Simulation summary

With ωB97X-D3(BJ), we obtain for the vapor-phase oxidative addition (OA) step RuCl2(CO)2 + SiH2Cl2 → RuH(SiHCl2)Cl2(CO)2 a Ru Hirshfeld charge (first reactant) of 0.47 e, an internuclear distance of the reacting Si–H bond in the second reactant of 1.47 Å, a Mayer bond order of the reacting Si-H bond in the second reactant of 0.94 and a silicon partial charge in reactant 2 (Hirshfeld scheme) of 0.35 e.